Simulation summary

## hexagonal gallium mononitride, germanium on the nitrogen site, charge +2, spin 3/2, about C3v symmetry, nucleus: Ga with 4 N at 1.95 to 1.96 Å, 3.31 Å from the atom with the most spin
r2SCAN on HSE06 geometries results
⁶⁹Ga quadrupole coupling constant: -3.79 MHz
integrated spin magnetization in the atom's Voronoi volume: 0.000 electrons